At the WC level, NaCuNb2O6 [R3] (remark: doubtful) shows a hole mass (harmonic mean over directions) of 3.836 m_e.
At the DFT (LDA) level, Mg2SnSiN4 [I-4] shows a hole mass (harmonic mean over directions) of 1.066 m_e, a shear modulus (Hill average) of 79.80 GPa, a Young's modulus (Hill average) of 205.5 GPa, an elastic constant C11 of 236.9 GPa and an elastic constant C12 of 111.9 GPa.
At the GLLB-SC level, a nanosheet of arsenic(III) sulfide (As2S3) shows a hole mass (harmonic mean over directions) of 0.640 m_e.
According to DFT-PBEsol, Ga5AlAs6 [P31m] has a hole mass (harmonic mean over directions) of 0.113 m_e.
According to LAK, KAuZrS3 [Cmcm] (remark: doubtful) has a hole mass (harmonic mean over directions) of 0.726 m_e.
At the DFT-r2SCAN level, K2NaCl3 [I4/mmm] (biaxially strained by -1% in the (001) plane) shows a hole mass (harmonic mean over directions) of 1.944 m_e.
According to GFN1-xTB (tight binding), α-Si3N4 [P31c] (-0.75% biaxial strain in the (0001) plane) (remark: doubtful) has a hole mass (harmonic mean over directions) of 2.521 m_e.
According to MS2, CaCdF4 [P4/mmm] (biaxially strained by -0.8% in the (100) plane) has a hole mass (harmonic mean over directions) of 2.012 m_e.
At the PBE+D3(BJ) level, PbSi4C7 [P-6] ([1-100] axis strained uniaxially by -1.5%) (remark: doubtful: the gap is so narrow that the bands may be inverted) shows a hole mass (harmonic mean over directions) of 0.121 m_e.
At the DFT (LDA) level, NaLiSe [F-43m] (-1.5% biaxial strain in the (001) plane) shows a hole mass (harmonic mean over directions) of 0.648 m_e, an energy relative to the unstrained cell of 2.002 meV/atom and a mean in-plane stress, positive in tension of -0.992 GPa.
At the PW91 level, CsSr2AsCl2 [P-6m2] shows a hole mass (harmonic mean over directions) of 0.740 m_e, a shear modulus (Hill average) of 11.05 GPa, a Young's modulus (Hill average) of 28.60 GPa, an elastic constant C11 of 41.44 GPa and an elastic constant C12 of 19.79 GPa.
At the DFT (LDA) level, Cu2InScO4 [P2/m] (in the unit cell of Cu2InAlO4) (remark: doubtful) shows a hole mass (harmonic mean over directions) of 0.955 m_e.
At the GFN1-xTB (tight binding) level, W2Mo2Se7Te [Pm] (biaxially strained by -1.5% in the (100) plane) (remark: doubtful: it relaxed to a cell whose proportions differ from the given one's by over 8%) shows a hole mass (harmonic mean over directions) of 1.003 m_e, an energy relative to the unstrained cell of 4.421 meV/atom and a mean in-plane stress, positive in tension of -2.566 GPa.
At the DFT-r2SCAN level, HfGe2SiO8 [Cmm2] shows a hole mass (harmonic mean over directions) of 1.634 m_e.
According to DFT (LDA), Ba2HfZrO6 [P4/mmm] (at 6 GPa) (remark: doubtful) has a hole mass (harmonic mean over directions) of 1.142 m_e.
At the PBE+D3(BJ) level, CdHgCl4 [P-4m2] (remark: doubtful) shows a hole mass (harmonic mean over directions) of 0.946 m_e.
According to DFT (LDA), NaNbSe2 [P63/mmc] (+2.4% biaxial strain in the (0001) plane, other dimensions held) has a hole mass (harmonic mean over directions) of 0.723 m_e.
According to DFT-PBE, KCO2 [Pbam] (+4.5% shear deformation between [010] and [001]) (remark: doubtful) has a hole mass (harmonic mean over directions) of 3.005 m_e.
At the DFT-r2SCAN level, KIn2Cl3 [Immm] (remark: doubtful) shows a hole mass (harmonic mean over directions) of 0.679 m_e.
At the rev-vdW-DF2 level, W3MoS5Se3 [Pm] (at 6 GPa) shows a hole mass (harmonic mean over directions) of 0.652 m_e.
At the DFT-PBEsol level, Zn4SSeTe2 [Amm2] shows a hole mass (harmonic mean over directions) of 0.202 m_e.
At the DFT-PBEsol level, HZO (HfZrO4) [Pc] (remark: doubtful) shows a hole mass (harmonic mean over directions) of 2.574 m_e.
At the DFT-r2SCAN level, Cd2PbSSe2 [I-4m2] (in the unit cell of Cd2HgSSe2) (remark: doubtful) shows a hole mass (harmonic mean over directions) of 0.867 m_e.
At the DFT-r2SCAN level, CuAlSSe [R3m] shows a hole mass (harmonic mean over directions) of 0.442 m_e.